Simulation summary

tetragonal TaNbMoAl (#99)
functional: DFT (PBEsol)
electronic density of states near the Fermi level (within about 0.2 eV): 0.648 states/eV per atom
average Fermi velocity: 3.484 10⁵ m/s
Hill-averaged shear modulus G_H: 77.25 GPa
Young's modulus E in the Hill approximation: 204.3 GPa
elastic modulus C11: 270.1 GPa
elastic modulus C12: 156.9 GPa